MgNiGe2O6 (No. 146) by r²SCAN+U => shear modulus 107 GPa, Young's modulus (Y) 273 GPa